- single aluminum adatom on the aluminum/ruthenium-terminated (112) face of Os<sub>2</sub>Al<sub>3</sub>-structured Ru<sub>2</sub>Al<sub>3</sub>, bulk-terminated, minimum-surface-energy termination: PBEsol (remark: the same calculation in r2SCAN missed its lab check on pure metals' adatoms; this ideal face wouldn't be stable in equilibrium; uses lower magnetic states in which it wasn't relaxed) migration barrier (along [-110]) 0.82 eV